PBEsol gives Zn3Al5 (P2/m) (remark: doubtful) a density of states within about 0.2 eV of the Fermi energy of 0.310 states/eV per atom. PBE gives TlGaBi2 (P4/mmm) (+2% biaxial strain in the (001) plane) (remark: doubtful) a density of states within about 0.2 eV of the Fermi energy of 0.433 states/eV per atom and a mean carrier speed at the Fermi energy of 6.119 10⁵ m/s. r2SCAN gives ZnB4Sn (Pmmm) (at 16 gigapascals) a density of states within about 0.2 eV of the Fermi energy of 0.151 states/eV per atom. PBEsol gives BaZrGe2 (Pmn2_1) (uniaxial strain ∥ [010]: +1%) a density of states within about 0.2 eV of the Fermi energy of 0.598 states/eV per atom, a total energy per atom referenced to zero strain of 0.576 meV atom⁻¹ and a σ (uniaxial, tension positive) of 0.857 GPa.